First-principles data

We ran DFT (PBEsol) on Cu3Te2Se in P-6m2 and found that its density is 6.394 g cm⁻³, its mean NN distance is 2.464 Å, its length of lattice vector a is 4.178 Å, its unit-cell edge length c is 18.03 Å and its first-shell ⟨d⟩ at the Te site is 2.507 Å.
We ran DFT-LDA on Ba2 S6 Ti1 V1 in P-3m1, trigonal and found that its formation energy from the elements is -1.69 eV/atom.
When AgZr2 in Cmmm is calculated with DFT (PBEsol) (remark: doubtful: it includes the strain energy of another functional's geometry), the ΔE relative to the I4/mmm configuration is 141.9 meV atom⁻¹.
We ran revTPSS on NiAs-type MnSb in P63/mmc (on the lattice of MnBi) and found that its magnetic moment is 1.74 μB per atom. Experiment gives unstrained MnSb (P63/mmc) a saturation moment per atom of 1.75 μB (0 K).
When In2 Ir1 Mn1 in Fm-3m, cubic (at 3 GPa) is calculated with DFT (PBE), the length of lattice vector a is 6.504 Å, the density is 11.51 g cm⁻³, the mean NN distance is 2.816 Å and the mean distance between the iridium site and the 8 closest atoms is 2.816 Å.
When Bi1 P1 Sn1 Zn1 in Pmm2, orthorhombic is calculated with MACE-MPA-0 (machine-learned potential) (remark: without LO-TO splitting), the maximum zone-center phonon frequency (no LO-TO splitting) is 287 cm^-1.
When C1 Nb2 in P-3m1, trigonal is calculated with LDA (VWN), the calculated electronic band gap is 0.00 eV. Measurements on NbC0.5 (alloy, orthorhombic) find a band gap of 0 eV (a metal, no gap).
When Ge2SnTiO6 in P4mm is calculated with r2SCAN meta-GGA, the calculated electronic band gap is 1.47 eV.
We ran DFT (PBE) on ordered CsGeBr1.5I1.5 in Pmmm, orthorhombic and found that its calculated minimum direct band gap is 0.547 eV.
We ran DFT-LDA on rutile GeO2 ((001) biaxial strain, ε = +2.4%) and found that its calculated electronic band gap is 0.98 eV. In the lab, unstrained GeO2 (rutile, P42/mnm) shows a band gap of 4.68 eV.
When a nanosheet of Mo1 S2 is calculated with GFN1-xTB (tight binding) (remark: without LO-TO splitting), the maximum zone-center phonon frequency (no LO-TO splitting) is 410 cm^-1.
We ran DFT-LDA on Al1 N1 P1 Tl1 in R3m, rhombohedral and found that its calculated electronic band gap is 0.00 eV.